{"formula": "Ti4Nb2V2Re4Hg3", "sg": "Cmmm", "xc": "DFT-r2SCAN", "theoretical bandgap [eV]": 0.00}
{"formula": "MgCu2Si2", "sg": "I4/mmm", "case": "(101) surface", "xc": "DFT-PBEsol", "surface energy γ [J m-2]": 1.12}
{"formula": "BaCaMgTe3", "sg": "C2/m", "xc": "r²SCAN+rVV10", "formation energy [eV atom⁻¹]": -1.67}
{"formula": "Ac16Ga8AsN23", "sg": "P2", "xc": "r²SCAN+rVV10", "formation energy [eV atom⁻¹]": -1.18}
{"formula": "KNaY2Zr2O8", "sg": "P-421m", "xc": "DFT-r2SCAN", "modulus of rigidity (G) [GPa]": 47, "modulus of elasticity [GPa]": 120}
{"formula": "In4Hf9N6", "sg": "P-3m1", "case": "(10-12) surface", "xc": "learned potential, on a structure that it relaxed and DFT didn't", "machine-learning force field (MLFF) adsorption energy ΔE_ads of H at a geometry relaxed only with the MLFF [eV]": -0.72}
{"formula": "Mg3Ni5Pt", "sg": "R-3m", "case": "(11-23) surface", "xc": "DFT-r2SCAN", "surface energy γ [J m-2]": 1.86}
{"formula": "La11Rh4In9", "sg": "Cmmm", "case": "(120) surface", "xc": "DFT-r2SCAN", "WF [eV]": 2.91}
{"formula": "AgTe", "sg": "P-3m1", "case": "(11-20) surface", "xc": "r²SCAN+D4", "WF [eV]": 5.07}
{"formula": "FeNi12OsZn2", "sg": "P4/mmm", "case": "point defect H_{i}", "xc": "DFT-r2SCAN", "binding energy of a single interstitial H atom [eV]": -0.09, "V(host + one H atom) − V(host) [Å³]": 1.7, "ΔM_tot of the cell on adding one H atom [μ_B]": -0.83, "net magnetic moment reduction caused by one added H atom [μ_B]": 0.83}
{"formula": "diniobium pentoxide (Nb2O5)", "sg": "I-4", "xc": "DFT-HSE06", "theoretical minimum direct energy gap [eV]": 3.91, "theoretical electronic band gap E_g with SOC included [eV]": 3.74, "crystallographic density D_x [g/cm3]": 4.63, "E_hull (compound itself excluded from the hull) [meV atom⁻¹]": 5, "observed": "Nb2O5 (orthorhombic, Pbam): band gap = 3.5 eV; Nb2O5 (phase not stated): band gap = 3.4 eV (approximate), density = 4.47 g/cm³ (given as specific gravity)"}
{"formula": "KLaF4", "sg": "P-6", "xc": "DFT-PBEsol", "average volume per atom [Å^3/atom]": 15.2}
{"formula": "LaNi2Si2", "sg": "I4/mmm", "case": "(105) surface, no spin", "xc": "DFT-r2SCAN", "surface energy γ [J m-2]": 1.38}
{"formula": "Ca4NiCo3Si8O24", "sg": "P1", "case": "(001) surface", "xc": "r²SCAN+U", "cation-site H2O adsorption energy [eV]": -1.39, "cation-site CO adsorption energy [eV]": -0.57, "CO adsorption energy minus H2O adsorption energy on a metal/metalloid cation [eV]": 0.82}
{"formula": "ZrTiSi4", "sg": "Amm2", "xc": "DFT-r2SCAN", "formation energy [eV atom⁻¹]": -0.59}
{"formula": "K5La4HO8", "sg": "P-1", "xc": "DFT-HSE06", "theoretical minimum direct energy gap [eV]": 4.18, "theoretical electronic band gap E_g with SOC included [eV]": 4.16}
{"formula": "Ac12Mg8Ir5", "sg": "F-43m", "xc": "DFT-PBEsol", "modulus of rigidity (G) [GPa]": 16, "modulus of elasticity [GPa]": 43}
{"formula": "La2Cu(SeO3)4", "sg": "P21/c", "xc": "r²SCAN+U+rVV10", "formation energy [eV atom⁻¹]": -1.81}
{"formula": "Ni5OF8", "sg": "P-1", "xc": "r²SCAN+U", "total magnetic moment per atom [μ_B/atom]": 0.00}
{"formula": "BaCuGeO", "sg": "P4/nmm", "xc": "r²SCAN+rVV10", "surface energy γ of the lowest-energy face in its most stable termination [J m-2]": 0.65, "work function Φ for the most stable facet and termination [eV]": 1.23}
{"formula": "ThScBi", "sg": "I4/mmm", "xc": "r²SCAN+rVV10", "site magnetic moment (max.) [μ_B]": 0.56, "magnetization [T]": 0.00, "magnitude of the spin polarization at the Fermi level [%]": 0.00, "energy change from FM to the most stable non-FM ordering [meV per magnetic atom]": -8}
{"formula": "LiB26N26", "sg": "P-3", "xc": "r²SCAN+D4", "remark": "the magnetic order is undecided", "site magnetic moment (max.) [μ_B]": 0.08, "magnetization [T]": 0.03}
{"formula": "Cu2IBr", "sg": "I-42d", "xc": "r²SCAN+rVV10", "crystallographic density D_x [g/cm3]": 5.68, "E_hull (compound itself excluded from the hull) [meV atom⁻¹]": 44, "E_coh per atom [eV atom⁻¹]": 3.01}
{"formula": "L10 CoPt", "case": "point defect V_{Co}[0], Co-rich", "xc": "DFT-r2SCAN", "energy of formation [eV]": 1.28}
{"formula": "CuMg(OH)4", "sg": "P2_1/c", "xc": "r²SCAN+U+rVV10", "site magnetic moment (max.) [μ_B]": 0.71, "magnetization [T]": 0.00, "energy change from FM to the most stable non-FM ordering [meV per magnetic atom]": -17}
{"formula": "SrTh13RuS13", "sg": "P4/mmm", "xc": "r²SCAN+rVV10", "total magnetic moment per atom [μ_B/atom]": 0.00}
{"formula": "Hf7AgGa2", "sg": "P4/mmm", "case": "point defect V_{Ga}[0]", "xc": "DFT-r2SCAN", "change in net spin moment caused by a single vacancy [μ_B]": 0.00}
{"formula": "Co2AlGe2", "sg": "P-3m1", "case": "(0001) surface, slab: large", "xc": "the study of adsorption in BEEF-vdW (on RPBE's structures)", "σ(E_ads) of COOH from the BEEF-vdW ensemble [eV]": 0.25, "σ(E_ads) of HCOO from the BEEF-vdW ensemble [eV]": 0.24, "BEEF-vdW ensemble standard deviation of E_ads(COOH) − E_ads(HCOO) [eV]": 0.19}
{"formula": "CaLaAlHfO6", "sg": "Pc", "xc": "DFT-r2SCAN", "modulus of rigidity (G) [GPa]": 100, "modulus of elasticity [GPa]": 254}
{"formula": "Ta3Co2Si", "sg": "Fd-3m", "xc": "DFT-r2SCAN", "spin polarization of the current (negative for minority spin) [%]": -13, "minimum plasma energy ħω_p over all directions [eV]": 1.77, "maximum plasma frequency over all directions [eV]": 1.77, "resistivity × mean free path (ρλ) [10⁻¹⁶ Ω m²]": 26.7, "ρλ along the best axis [10⁻¹⁶ Ω m²]": 26.7, "ρλ figure of merit along the least favorable axis [10⁻¹⁶ Ω m²]": 26.7}
{"formula": "Co12Al11P", "sg": "C2/m", "xc": "DFT-r2SCAN", "formation energy [eV atom⁻¹]": -0.52}
{"formula": "InTi4N3", "sg": "P6_3/mmc", "xc": "DFT-r2SCAN", "modulus of rigidity (G) [GPa]": 144, "modulus of elasticity [GPa]": 349}